First-principles data

r2SCAN molecular dynamics predicts that the recoil ejection of SH from the surface of Ge(100)-(2×1), with one SH and one H on each dimer, and every SH on the same side of the row (SH launched as a whole with 3.325 eV along the outward normal, its S having 1 bond to surface Ge and lying 0.23 Å below the outermost atom, 1.28 nm² surface cell, T = 0 K, single trajectory) has a SH displacement along the outward normal at t = 13.09 fs of 0.550 Å, a SH displacement along the outward normal at t = 26.08 fs of 1.01 Å, a SH displacement along the outward normal at t = 45.88 fs of 1.54 Å, a SH displacement along the outward normal at t = 70.08 fs of 2.03 Å and a SH displacement along the outward normal at t = 103.08 fs of 2.52 Å.